Calculated properties

isolated Cu_ad on Co(0001) with a 1/4 ML I adlayer; RPBE (remark: the added element's arrangement is assumed); closest Co separation at the diffusion saddle point (lowest-barrier hop) 2.42 Å; h_TS of the easiest hop (zero at the clean surface's outermost atom) -0.13 Å; Bader charge at the saddle point of the lowest-barrier hop 0.28 e; unsigned Hirshfeld spin moment of the adatom in the transition state for the easiest hop 0.03 Bohr magnetons
fluorine-passivated α-Al2O3(0001) with 15.3 fluorine atoms per nm², reaction Al* + 3 F* + 2 SiCl4(g) → Al vacancy + AlFCl2(g) + 2 SiFCl3(g) at a top Al atom (originally bonded to 3 O and 3 F), 1.37 nm² slab cell; RPBE//r2SCAN+rVV10 (remark: r2SCAN+rVV10 missed its lab check on which materials etch); ΔE_rxn per atom removed (overall reaction) 1.93 eV
oxygen vacancy with incorporated nitrogen near the interface between amorphous Al2O3 and the amorphous InGaZnO4 beneath it, 2.4 Å deep in a-InGaZnO4, measured from interface 1; hybrid DFT (HSE06) (remark: one site in one model; a metastable level; the glass itself may hold the carrier; this method missed its lab check); E_t − E_v (0/-1), a-InGaZnO4 1.66 eV
gas-phase ion-pair formation e⁻ + Se(iPr)Cl → SeCl⁻ + iPr⁺ + e⁻; r2SCAN-D4//ωB97X-D3(BJ) (remark: not checked against measurements); thermodynamic energy threshold E_thr at 0 K 7.41 eV
Cu in Fm-3m, adsorbed atomic Cl on the (111) surface, unreconstructed stepped (332) surface, 11.7 Å wide terraces, close-packed B steps with triangular microfacets, Cl adsorbed in fcc hollows at the terrace center every 7.6 Å parallel to the step, each bound to 3 terrace Cu; DFT (PBEsol) (remark: converged only to about 0.04 eV); ΔΦ relative to the clean surface 0.07 eV
gas-phase reaction SbEt3 + H2O → SbEt2(OH) + C2H6; CCSD(T)//PBE0-D3(BJ) (remark: not checked against measurements); ΔrH(298 K) -36.5 kJ/mol
gaseous CoH(OSiF(OSiH3)2)Cp(CO); ωB97X-D3(BJ) (remark: a species has a lower, rearranged form); dipole moment 6.07 D
CH3CH(C)NCHC adsorbed on Ni(111); optB88-vdW//rev-vdW-DF2 (remark: the same calculation in rev-vdW-DF2 missed its lab check); formation energy taking CH4(g), NH3(g) and H2(g) as reference states 5.72 eV
low-k organosilicate glass (SiCOH) with a 2:3 CH3:Si ratio (Si27C18O45H54 supercell), reaction Si-CH3 + NH3 → Si-NH2 + CH4 of one molecule with one Si-CH3 bond, scission of a representative 1.84 Å bond, with 3 O and 1 C around the attacked silicon and 3 H and 1 Si around the leaving carbon, whose other bonds lie 109°, 110° and 113° from it; r2SCAN+rVV10 (remark: barely checked against measurements; the glass is a bond-switching model; probably about 0.2 eV too low, to judge by coupled cluster on molecules); E(TS) − E(free molecule) − E(empty glass) 2.23 eV; activation energy relative to the molecule's lowest-energy state next to the bond 2.53 eV
Al-doped tetragonal (P42/nmc) HfO2 with Al on 12.5% of cation sites and compensating vacancies on 3.12% of O sites, fully relaxed, single Hf28Al4O62 SQS; HSE06 on r2SCAN+rVV10 geometries (remark: the same calculation in r2SCAN+rVV10 missed its lab check; a more distorted form of the stress-free polar phase is lower; the tetragonal cell is distorted, and is tetragonal only on average); energy above the polar orthorhombic phase (Pca2_1) -52.6 meV per formula unit
amorphous Si2N2O, reaction Si-O + HF → Si-F + H-O of one molecule with one Si-O bond, at one 1.62 Å bond picked for a low transition state, with the attacked Si bonded to 2 O and 2 N, and the leaving O to 2 Si at an angle of 94° to the bond; PBE0-D3(BJ) on r2SCAN+rVV10 geometries (remark: the same calculation in r2SCAN+rVV10 missed its lab check on reaction energies; a learned potential made the glass; other bonds change too; the molecule splits at another bond first; the attacked bond doesn't fully break); reaction energy ΔE referenced to the isolated molecule and the bare glass, negative if favorable -0.81 eV
gas-phase ion-pair formation e⁻ + LaHEt2 → LaEt2⁺ + H⁻ + e⁻; r2SCAN-D4//ωB97X-D3(BJ) (remark: not checked against measurements); thermodynamic energy threshold E_thr at 0 K 6.86 eV